Computed values

At the r2SCAN+U level, RhFe2BO6 (No. 62) shows a shear elastic modulus of 99 GPa and an E of 256 GPa. According to r²SCAN, Ti3La4O12 (No. 2) has a shear elastic modulus of 65 GPa and an E of 166 GPa. Measurements on SrSO4 (celestite, Pnma) find a shear modulus of 21.4 GPa (isotropic polycrystalline average). At the r²SCAN level, SrSO4 (I41/a) shows a shear elastic modulus of 31 GPa and an E of 82 GPa. At the r2SCAN+rVV10 level, ZnSc2Se4 (P63mc) shows a shear elastic modulus of 31 GPa and an E of 81 GPa. At the r2SCAN+rVV10 level, Cs2N3Br (No. 139) shows a shear elastic modulus of 8 GPa and an E of 21 GPa. According to PBEsol, L12 TiCo3 (Pm-3m) has a shear elastic modulus of 114 GPa and an E of 294 GPa. At the r²SCAN level, SmYO2Br2 (Pmma) shows a shear elastic modulus of 23 GPa and an E of 56 GPa. According to r²SCAN, Pd6B (No. 70) has a shear elastic modulus of 44 GPa and an E of 121 GPa.